Calculated properties

## Y2Cu2In (P4/mbm)
r2SCAN+rVV10 results
density of states within about 0.2 eV of the Fermi level: 0.740 states/eV per atom

## Nb-Sn compound Nb₇Sn (I4/mmm)
SG4 results
density of states within about 0.2 eV of the Fermi level: 1.208 states/eV per atom